Simulation summary

Calculations on orthorhombic Li$_2$InBS$_4$ (Ama2) with SCAN+rVV10 (remark: doubtful: it includes the strain energy of another functional's geometry) yield an enthalpy of formation of -1.01 eV/atom.
With r2SCAN, we obtain for rhombohedral Ca$_4$NiS$_6$ (R-3c) an enthalpy of formation of -1.72 eV/atom.